First-principles data

Compound, System, Method, Remark, Result
reaction MoO(acac)2(OH)* → MoO(acac)2* + OH* on Mo(321), acac: acetylacetonate, optB88-vdW//rev-vdW-DF2, this method puts whole depositions too far uphill, reaction energy (each species adsorbed separately) -0.82 eV
gaseous InMe(OH), name: hydroxo(methyl)indium, binary-encounter-Bethe (BEB) theory on Hartree-Fock orbitals with an ωB97M-V threshold, not checked against measurements, total electron-impact ionization cross section at 8 eV 0.0536 Å²; total electron-impact ionization cross section at 10 eV 0.355 Å²; total electron-impact ionization cross section at 12 eV 0.726 Å²; total electron-impact ionization cross section at 15 eV 1.59 Å²; total electron-impact ionization cross section at 20 eV 3.45 Å²; total electron-impact ionization cross section at 30 eV 5.95 Å²
surface reaction CH3C(CH3)O* + O* ⟶ CH3C(CH2)O* + OH* on the Cu(111) slab, -, optB88-vdW//rev-vdW-DF2, not checked against measurements, reaction energy (each species adsorbed separately) -0.22 eV
F-43m 3C-SiC with 1.56% In occupancy of the C site (7.6×10²⁰ cm⁻³), "periodic array of neutral dopants, at the undoped r2SCAN lattice, no spin-orbit coupling", DFT (r2SCAN), not checked against measurements, magnetic moment per dopant 1.01 μB; magnetic moment on In 0.22 μB; magnetic moment on In's neighbors 0.19 μB
cyclo[C(CH(CH3)2)CHCHC(CH2)CHCH]* on Ru(0001), -, optB88-vdW//rev-vdW-DF2, the same calculation in rev-vdW-DF2 missed its lab check, formation energy (against CH4(g) and H2(g)) 6.05 eV
a-In–Ga–Zn–O with cation ratio In:Ga:Zn = 2:1:3, "Zn atom (bonded to 4 O; to 5 O without the defect; 3.66 Å from the defect) at interstitial H (charge +1; as a hydroxyl; nearest metals Zn at 2.3 Å, In at 2.3 Å, Zn at 2.4 Å, Ga at 2.7 Å and Zn at 3.0 Å)", DFT (r2SCAN), such values missed their lab check; a learned potential made the glass, quadrupole coupling C_Q of ⁶⁷Zn -18.9 MHz; field-gradient asymmetry η 0.47
single Ru adatom at a type-A step edge (square microfacet) of Ni(111), -, RPBE, -, distance to the nearest Ni atom (at the step's foot) 2.43 Å; Bader charge (at the step's foot) 0.00 e; magnitude of its Hirshfeld spin moment (at the step's foot) 2.11 μB
"Si0.5Ge0.5(100)-(2×1), with one H on each dimer atom", "etch step (*Ge)(*GeH)(*Si)Si(OH) + H2O(g) → (*Ge)(*Si)Si(OH)2 + *GeH2 (H2O breaking the Si-Ge dimer bond), at the Si that starts bonded to O at 1.66, Si at 2.36, Ge at 2.40 and Ge at 2.46 Å, whose 2.46 Å bond breaks, 1.22 nm² cell", HSE06-D3(BJ)//r2SCAN+rVV10, "its k-points omit Γ, so the gap may be too wide; one random arrangement of the alloy", "calculated gap of the thin slab with its surface states (before the step) 2.02 eV; highest occupied level of the slab (before the step, relative to vacuum) -5.13 eV; lowest unoccupied level of the slab (before the step, relative to vacuum) -3.11 eV; calculated gap of the thin slab with its surface states (at the transition state) 2.01 eV; calculated gap of the thin slab with its surface states (with the products adsorbed) 2.11 eV"